monolayer MoS₂ with 8.6 H per nm² adsorbed, surface unit cell of 1.40 nm² by r2SCAN+rVV10 (remark: a rebuilt layer, which a real surface needn't reach; from a provisional projection) -> mean ICOHP per H–S bond, added H with 1 S neighbours -6.50 eV, mean ICOBI per H–S bond, added H with 1 S neighbors 0.81
H/Ge(111) at a coverage of one H on every top-layer Ge atom, etch step (*Ge)3GeH + HF(g) + HF(g) → (*Ge)3GeF + HF(g) + H2(g) (HF replacing H, with a second HF as the proton's relay), 1.25 nm² supercell by r2SCAN+rVV10 -> Ge-F distance at the transition state (a bond that the reaction forms) 2.31 Å, F-H distance at the transition state (a bond that the reaction forms) 1.11 Å, H-H distance at the transition state (a bond that the reaction forms) 0.86 Å, F-H distance at the transition state (a bond that the reaction breaks, shorter of two) 1.17 Å, F-H distance at the transition state (a bond that the reaction breaks, longer of two) 1.41 Å, germanium–hydrogen separation in the transition state for the bond that breaks 1.87 Å
hexagonal AlN (layered, basal planes fixed flat) with site occupancies of 4.17% Ti (cation) and 4.17% C (anion), fully relaxed, single Al₄₆Ti₂C₂N₄₆ SQS by r2SCAN+rVV10 -> volume per cation 19.62 Å^3, c/a 1.259
EI fragmentation pathway CS + e⁻ → C⁺ + S + 2e⁻ (gas phase) by B2GP-PLYP-D3(BJ)//ωB97X-D3(BJ) (remark: not checked against measurements) -> reaction threshold energy from thermochemistry at 0 K 18.49 eV
amorphous In-Ga-Zn oxide (In:Ga:Zn = 2:1:3), In atom (neighbours O at 2.06, 2.09, 2.11, 2.13 and 2.17 Å; nearest metal Ga at 2.86 Å; 4.71 Å from the defect) at an O vacancy holding one H (charge 0; as H on metal; the missing O was bonded to 1 In and 3 Zn; nearest metals Zn at 1.9 Å, Zn at 2.2 Å, In at 2.2 Å, Zn at 2.4 Å and Zn at 3.2 Å) by HSE06 on r2SCAN geometries (remark: not checked against measurements; a learned potential made the glass; it may ionize in a larger cell; this method's Ga and In couplings were 30 to 70% too small in two measured radicals; the isotropic part lacks core polarization; this form is never the stable one in HSE06) -> A_iso(¹¹⁵In) 105 MHz, principal value of A(¹¹⁵In) with the smallest magnitude 101 MHz, second-strongest principal hyperfine coupling to the indium-115 nucleus 102 MHz, principal ¹¹⁵In hyperfine coupling constant of greatest magnitude 113 MHz
MoSi₂ (C11b), (114)[11̄0] symmetric tilt GB, Mo on Si site, Si-site substitution 1.6 Å off the boundary plane, one antisite per 0.81 nm² of boundary by r2SCAN (remark: not checked against measurements) -> energy of the segregated solute minus that of the solute on a substitutional site in bulk MoSi₂ -1.61 eV
a-InGaZnO₄ obtained at a quenching rate of 270 K ps⁻¹, O atom (bonded to 2 In and 2 Ga; 2.65 Å from the defect) at an O vacancy holding two H (charge 0; as two H on metals; the missing O was bonded to 2 In and 2 Ga; nearest metals Ga at 1.8 Å, In at 2.1 Å, Ga at 2.4 Å, In at 2.5 Å and In at 3.6 Å) by HSE06 on r2SCAN geometries (remark: such values missed their lab check; a learned potential made the glass) -> ¹⁷O quadrupolar coupling constant C_Q 4.58 MHz
an isolated pair of neutral S and Xe atoms, lowest electronic state found, spin-unrestricted by scalar-relativistic PBE0 (remark: unlike r2SCAN's) -> net number of unpaired electrons at 0.6 Å 4